First-principles data

RPBE//rev-vdW-DF2 predicts that the dissociation of SiH2N(C(CH3)(NCH3))(CH3)* into SiHN(C(CH3)(NCH3))(CH3)* and H* on Si-terminated CoSi2(111) (remark: not checked against measurements) has an energy of reaction with all species adsorbed separately of -0.05 eV. a mean-field microkinetic model on r²SCAN+rVV10//rev-vdW-DF2 (worse than guessing on published processes) predicts that three-step thermal RhAl ALD on the Al/Rh-terminated (110) face of RhAl with [RhCl(PF3)2]2, Al(CH3)2Cl and H2 pulsed in that order (doses: 10 Pa for 2 s then 100 Pa for 10 s then 100 Pa for 10 s, with 5 s purges) (remark: this model missed its lab check; growth from the precursor alone may be false) has a lowest deposition temperature within the ALD window, scanned from 50 to 400 °C of 175 °C and a high-temperature end of the ALD window for a scan from 50 to 400 °C of 350 °C. HSE06 hybrid DFT predicts that a complex of interstitial H and a substitutional Si impurity at the In site in CuAu-I ordered InGaAs2 (chemically ordered alloy, most stable configuration at every charge state) (remark: the pair may not be bound; not checked against measurements) has a minimum principal component of the elastic dipole tensor, charge state +2, Fermi level at the valence band maximum (positive for expansion) of -3.9 eV, an intermediate principal double-force moment of the defect (elastic dipole, positive = expansive), charge +2, Fermi level at the top of the valence band of 1.7 eV and a P_1 in the +2 charge state for E_F = E_v (elastic dipole principal values ordered P_1 ≥ P_2 ≥ P_3, positive for dilatation of the crystal) of 6.1 eV. r²SCAN-D4/SMD//B3LYP-D4 predicts that the aqueous cleavage of the Si-O bond of Si(OH)3-OPO(OH)2 (a cluster model of phosphosilicate glass) by acid hydrolysis with H3O⁺ (3 further explicit waters, etchant at 1 mol/L, associative path) (remark: this method missed its lab check; in ωB97M-V/SMD it lies below a neighboring minimum, so is no barrier from that side; probably too high, as the hydronium must stay beside the bond) has a ΔG of TS1 for Si-O bond formation at 25 °C with respect to the separate reactants of 33.3 kJ mol⁻¹, a G_rel of the 2nd TS (H transfer, 25 °C, reference: reactants at infinite separation) of 37.4 kJ mol⁻¹ and a G(TS3, Si-O breaking) − ΣG(isolated reactants) at 25 °C of 46.3 kJ mol⁻¹. r²SCAN+rVV10 predicts that a free-standing (-101) film of 8 cation layers cut from monoclinic (P21/c) ZrO2 (with 3 NH3 taken up on each face per 35 Å² cell) (remark: not checked against measurements; some molecules are loosely bound and turn easily; sensitive to the arrangement of H) has a cation layer 7–8 spacing (numbering from the higher-E_vac side) of 1.933 angstrom. rev-vdW-DF2 predicts that CH3N(CH)CH3(ads) → CH3N(C)CH3(ads) + H(ads) on the Ru(0001) surface (remark: this method missed its lab check) has an activation energy from the adsorbed reactant of 0.06 eV. PBE0-D3(BJ)//ωB97X-D3(BJ) predicts that dissociative electron attachment to gas-phase GaCl(OH)2 forming OH⁻ and GaCl(OH) (remark: not checked against measurements) has an E_th (thermochemical, 0 K) of 2.54 eV. r²SCAN ΔSCF gives an O atom (neighbours In at 2.07 Å (which has 6 O), In at 2.10 Å (6 O), In at 2.10 Å (5 O); 2.62 Å from the defect) at interstitial H (charge -1; as H on metal; nearest metals In at 1.8 Å, In at 2.1 Å, In at 3.1 Å, In at 3.5 Å and In at 3.7 Å) in amorphous In-Ga oxide (In:Ga = 3:1) (remark: not checked against measurements; a learned potential made the glass; usually not the lowest form at this charge; without the cell's charged background, about 0.2 eV higher per unit of positive charge) an oxygen 1s core-level binding energy minus its mean value in the film without defects of -0.75 eV. scalar-relativistic ωB97M-V gives an isolated system of one neutral manganese atom and one neutral cesium atom (lowest-lying state found, unrestricted orbitals) (remark: unlike r2SCAN's) a N↑ − N↓ at 1.5 Å separation of 2, a N↑ − N↓ at 1.6 Å separation of 2 and a N↑ − N↓ at 3.25 Å separation of 6. r²SCAN+rVV10//rev-vdW-DF2 predicts that AlI4(ads) on Al3Ta(110) with Al termination (remark: the same calculation in rev-vdW-DF2 missed its lab check; a bond is so stretched that an adsorbate may be little more than its pieces; some starts fell apart, so it may be short-lived) has a formation energy E_f with respect to solid aluminum and gaseous HI and H2 of -6.58 eV. PBEsol (partly with r²SCAN force constants) + T-matrix and Boltzmann transport gives a substitutional Sc impurity at the Hf site in monoclinic HfO2 (P21/c) (-1 charge state, 1 × 10²⁰ defects per cm³, excluding phonon scattering by free carriers) (remark: the same calculation in r2SCAN missed its lab check on dopants that give free carriers; the host's anharmonic force constants fit less well than usual) an average mass-only phonon-defect scattering rate at 1.5 THz of 0.61 ns⁻¹, an average mass-only phonon-defect scattering rate at 2 THz of 1.9 ns⁻¹, an average mass-only phonon-defect scattering rate at 3 THz of 11 ns⁻¹, an average mass-only phonon-defect scattering rate at 4 THz of 36 ns⁻¹, an average mass-only phonon-defect scattering rate at 6 THz of 50 ns⁻¹ and an average mass-only phonon-defect scattering rate at 8 THz of 28 ns⁻¹. r²SCAN ΔSCF on r²SCAN+rVV10 geometries predicts that an O atom (in ClMoO2; bonded to Mo, and to La of the surface; accepting an H bond from O) of the adsorbed product of the step O-H* + MoO2Cl2 → O-MoO2Cl* + HCl on hexagonal La2O3(0001) hydroxylated to 10.0 OH groups/nm² (surface coverage 0.83 nm⁻²) (remark: not checked against measurements; one of several forms of this termination; the surface is metastable, as it has a lower form; the product may have lower forms) has an initial-state contribution to the O 1s core-level shift relative to O bonded to Mo in gas-phase MoO2Cl2 of -2.72 eV. RPBE//rev-vdW-DF2 gives CH3* on Co/Si-terminated CoSi(100) (surface cell area 1.17 nm²) (remark: not checked against measurements; the surface itself rearranges; lies above a mixture of thinner and denser layers in rev-vdW-DF2) an average E_ads at 12.8 adsorbates/nm², negative for exothermic adsorption of -0.43 eV. HSE06 hybrid DFT predicts that O on As's site next to a vacancy of Ga in zinc-blende GaAs (F-43m) (in its lowest form at each charge) has a minimum principal component of the elastic dipole tensor, charge state -2, Fermi level at the valence band maximum (positive for expansion) of -17.1 eV, an intermediate principal double-force moment of the defect (elastic dipole, positive = expansive), charge -2, Fermi level at the top of the valence band of -17.1 eV and a P_1 in the -2 charge state for E_F = E_v (elastic dipole principal values ordered P_1 ≥ P_2 ≥ P_3, positive for dilatation of the crystal) of -8.1 eV. LAK on r²SCAN geometries gives an O atom (bonded to 2 In, 1 Ga and 1 Zn at 1.80 to 2.37 Å) in amorphous InGaZnO4 (defect-free, melt-quenched sample 7) (remark: such values missed their lab check; a learned potential made the glass; the sign means little, as η is near 1) a ¹⁷O NMR quadrupolar coupling parameter C_Q of -3.41 MHz. r²SCAN+rVV10 predicts that the band of the O-H stretch of hydrogen-bonded OH bonded to two Al (one mode per cell) at the reacting site after the step O-H* + MoOCl4 → O-MoOCl3* + HCl on hydroxyl-terminated α-Al2O3(0001) (15.3 μ-OH/nm²) (cell area 1.4 nm²) (remark: such values missed their lab check in r2SCAN+rVV10; the product may have lower forms; rough for a hydrogen-bonded group) has a Morse estimate of the anharmonic vibrational wave number of 3512 cm⁻¹. RPBE on r²SCAN+rVV10 geometries predicts that single Fe atom on freestanding monolayer h-BN with one N vacancy (remark: the same calculation in r2SCAN+rVV10 missed its lab check) has an E_ads at the most favorable site, referenced to the isolated atom, positive for binding of 3.50 eV, an E_TS (through-sheet penetration, free atom = 0) of -0.32 eV, an energy at the most stable site relative to an adatom on the pristine sheet of -3.65 eV and an energy change from an adatom on the pristine sheet to the transition state for crossing the sheet of -0.47 eV. B2GP-PLYP-D3(BJ)//ωB97X-D3(BJ) gives the gas-phase ion-pair formation e⁻ + TiCl4(NH3) → TiCl4⁻ + NH3⁺ + e⁻ (remark: not checked against measurements) an E_th (thermochemical, 0 K) of 8.06 eV. r²SCAN+rVV10 gives Pb-doped polar orthorhombic HfO2 (Pca2₁) with Pb on 3.12% of cation sites and charge-compensating vacancies on 1.56% of O sites (cell and ions relaxed to zero stress, single Hf31PbO63 SQS cell) an effective coordination number of lead of 5.9, a mean Pb bond length of 2.418 angstrom, an effective coordination number of hafnium of 6.7, a mean Hf bond length of 2.129 angstrom, an effective coordination number of oxygen of 3.4 and a mean O bond length of 2.130 angstrom. harmonic transition-state theory on optB88-vdW//rev-vdW-DF2 predicts that the fragmentation of surface-bound Mo((CH3)3CNH2)(NH2) into Mo(NH2) and (CH3)3CNH2 adsorbates on Mo/N-terminated beta-Mo2N(001) (remark: the same calculation in rev-vdW-DF2 missed its lab check on barriers; an earlier saddle may be higher) has a log10 of the rate constant of the forward reaction in s⁻¹ at 200 °C of 3.5, a log10 of the rate constant of the forward reaction in s⁻¹ at 300 °C of 5.2, a log10 of the rate constant of the forward reaction in s⁻¹ at 400 °C of 6.4 and a 300 °C reverse rate constant per site at unit coverages, log10(k/s⁻¹) of 6.0. r²SCAN-D4//ωB97X-D3(BJ) gives the ligand redistribution NbBr5(g) + Si2H6(g) → NbHBr4(g) + SiH3SiH2Br(g) (remark: not checked against measurements) a ΔH‡ (298 K, singlet path, vs. separated reactants) of 65.7 kJ mol⁻¹. rev-vdW-DF2 predicts that AlH2(hfac) adsorbed on Al-terminated θ-CuAl2(001) (hfac: hexafluoroacetylacetonate) has a shortest H–Al bond length between adsorbate and surface of 1.83 angstrom, a shortest O–Al bond length between adsorbate and surface of 1.92 angstrom, a shortest C–Al bond length between adsorbate and surface of 2.17 angstrom, a d_max(Al-H) within the adsorbate of 1.64 angstrom, a d_max(Al-O) within the adsorbate of 1.86 angstrom and a d_max(O-C) within the adsorbate of 1.49 angstrom. a mean-field microkinetic model on optB88-vdW//rev-vdW-DF2 (worse than guessing on published processes) predicts that the Mo(N(CH3)2)4/purge/CH3OH/purge sequence for thermal ALD of Mo on Mo(321) (doses: 10 Pa for 2 s then 100 Pa for 10 s, with 5 s purges) (remark: this model missed its lab check; every site acts as a step edge in the model; the model has no sink for the precursor's carbon, so any that stays limits growth; saturation is unsure, as dense layers rebuild the surface; no growth of Mo, with solid C favoured; that may be false, as this functional puts deposition too far uphill) has a net Mo growth per cycle at 100 °C of 0.00 atoms/nm², a net Mo growth per cycle at 200 °C of 0.00 atoms/nm², a net Mo growth per cycle at 300 °C of 0.00 atoms/nm² and a net Mo growth per cycle at 400 °C of 0.00 atoms/nm². PBE0-D3(BJ)/SMD//B3LYP-D4 with no outer waters gives the reaction [Cu(H2O)6]²⁺ + C2H4NO2⁻ ⇌ [Cu(C2H4NO2)(H2O)3]⁺ + 3 H2O in aqueous solution (ligand, in any protonation state: acetohydroxamate) (remark: the same calculation in ωB97M-V/SMD missed its lab check; the method's mean absolute error on like measurements is 8.8 log units) a common logarithm of the equilibrium binding constant at 25 °C of 22.7. DFT-LDA gives the Ruddlesden-Popper form of Sr4Ti3O10 ((001) film at +0.5% biaxial strain, space group Cmce, the ideal Ruddlesden-Popper cell's axes a ≤ b, single domain at 0 K and fixed strain) (remark: the same calculation in r2SCAN+rVV10 missed its lab check; functionals disagree on whether it's polar; its symmetry isn't settled) a minimum principal static relative permittivity of 33.9, an intermediate principal component of the diagonalized static dielectric tensor of 395 and a largest principal component of the total (electronic + ionic) static dielectric tensor of 461. ωB97M-V/SMD//B3LYP-D4 gives the second intermediate in the aqueous cleavage of the Si-N bond of Si(NH2)3-NHSiH3 (a cluster model of silicon nitride) by F⁻ (3 further explicit waters, etchant at 1 mol/L, associative path; at this point: adduct) a Si(central)–N(leaving) Wiberg index of 0.38, an IAO charge on the central Si atom of 1.76 e, a charge of the departing N atom in the intrinsic atomic orbital basis of -0.97 e and a new-bond Si–F Wiberg index of 0.47. r²SCAN+rVV10 predicts that antipolar orthorhombic Pbca ZrO2 with an aluminum cation fraction of 6.25% and a compensating oxygen-vacancy concentration of 1.56% of O sites (coherent with the (111) plane of the polar phase at -1% biaxial strain, in its own most stable orientation, one SQS supercell (Zr30Al2O63)) has a cell volume divided by the number of cation sites of 33.18 Å^3 and an in-plane film stress, averaged over the two in-plane directions (tensile > 0) of -1.3 GPa. PBEsol ΔSCF on r²SCAN+rVV10 geometries predicts that a C atom (in C3H7Cl2Si; bonded to 2 H, C and Si) of the adsorbed product of the step Si-H* + Si(nPr)Cl3 → Si-Si(nPr)Cl2* + HCl on Si(100)-(2×1), with one H on each dimer atom (coverage 0.85 per nm²) (remark: not checked against measurements; the product may have lower forms) has a core-level C 1s binding-energy shift (relative to C bonded to 2 H, C and Si in gaseous Si(nPr)Cl3) of -1.64 eV. scalar-relativistic PBE0 predicts that an isolated pair of neutral Ag and In atoms (lowest electronic state found, spin-unrestricted) (remark: unlike r2SCAN's) has a N↑ − N↓ at 0.6 Å separation of 2. B2GP-PLYP-D3(BJ)//ωB97X-D3(BJ) predicts that ZrCl3(OAc) → ZrCl2(OAc) + Cl (gas phase) (remark: not checked against measurements) has a bond strength (BDE, 0 K) of 4.78 eV. r²SCAN+rVV10//rev-vdW-DF2 predicts that the reaction C2H5(a) → CH3CH(a) + H(a) on δ-Ni2Si(100), Ni termination, b < a < c axis convention (remark: the same calculation in rev-vdW-DF2 missed its lab check) has an activation energy from the adsorbed reactant of 0.72 eV. r2SCAN meta-GGA gives an O atom (bonded to 3 Ga; 2.90 Å from the defect) at interstitial H (charge +1; as a hydroxyl; nearest metals Ga at 2.5 Å, Zn at 2.6 Å, Ga at 2.8 Å, Ga at 3.4 Å and Zn at 3.5 Å) in amorphous Ga-Zn oxide (Ga:Zn = 5:1) (remark: such values missed their lab check; a learned potential made the glass; includes a lasting rearrangement of the glass) a ¹⁷O NMR quadrupolar coupling parameter C_Q of 6.39 MHz and an electric field gradient asymmetry parameter of 0.47.